## ScInN2 [C2/m]
PET-OMat-S (machine-learned potential) results
bulk modulus: 178 GPa

## FeMnSr2O6 [Fm-3m]
PBE results
remark: doubtful
average DOS within approximately ±0.2 eV of the Fermi level: 0.257 states/eV per atom
electron spin polarization in an energy window around E_F: 55.61 %

## 1T-PtSe2 [P-3m1]
rev-vdW-DF2 results
average DOS within approximately ±0.2 eV of the Fermi level: 0.225 states/eV per atom

## Ga2SeS, sheet
LDA results
remark: doubtful
E_vac − E_CBM: 4.05 eV

## Ge2SSe, two-dimensional crystal
PBEsol results
a: 3.849 Å
unit-cell parameter b: 4.036 Å
avg. NN distance r_NN: 2.444 Å
geometric thickness (center to center of the outermost atoms): 2.494 Å

## Al2InScO6 [P-3m1], under uniaxial strain of -1% in the [11-20] direction
PBEsol results
E(ε) − E(0): 0.789 meV per atom
stress along the uniaxial loading direction (positive for tension): -2.214 GPa

## NbFeSe4 [P2/m]
rev-vdW-DF2 results
enthalpy of formation: -0.53 eV per atom

## Pt2AgCuAl12 [P3m1], at 20 GPa
r²SCAN results
average DOS within approximately ±0.4 eV of the Fermi level: 0.300 states/eV per atom

## CeFeSi [P4/nmm]
MACE-MPA-0 (machine-learned potential) results
average volume per atom: 18.0 Å3/atom

## Sr2OCl2 [Cmmm]
revPBE results
remark: doubtful
hole effective mass (harmonic mean over directions): 2.232 mₑ

## PdPtSi [P4/nmm]
PBE results
density ρ: 11.58 g/cm^3
avg. NN distance r_NN: 2.485 Å

## Sc2CdS4 [I-4], with the lattice vectors of CdAl2S4
PBE results
static dielectric constant: 9.4

## CuNi [Pm-3m]
PBE results
remark: doubtful: it includes the strain energy of another functional's geometry
enthalpy of formation: 0.11 eV per atom

## Co4V3TiSi4 [Pm], under uniaxial strain of -1.6% in the [100] direction
PBEsol results
average DOS within approximately ±0.4 eV of the Fermi level: 0.776 states/eV per atom
E(ε) − E(0): 2.567 meV per atom
stress along the uniaxial loading direction (positive for tension): -4.173 GPa

## PdAg2P2O7 [C2/c], -1% equibiaxial strain in (010)
PBE results
longest O–neighbour distance in the first coordination sphere: 1.623 Å
strain along the (010) plane normal: 1.734 %

## Mn4Fe3SnO12 [Im-3]
PBE+U results
calculated band gap on the k-point mesh, which may exceed the true gap (0 if below 0.1 eV): 0.00 eV